DFT results

crystal; symmetry; case; method; lowest optical phonon at the zone centre (negative if imaginary) [cm⁻¹]
copper diphosphide (CuP₂); #14; uniaxially strained by +2.4% along [010], zero transverse strain; DFT-PBEsol; 90.61
ordered Ge₀.₇₅Si₀.₂₅; #156; -; PET-OMAD-S (machine-learned potential); 64.73
L12 PdCu₃; -; ε_biax = +1% in the (001) plane; PET-OMat-S (machine-learned potential); 139.7
BiAlO₃; #194; lattice fixed to that of InAlO₃; PET-OMat-S (machine-learned potential); 63.81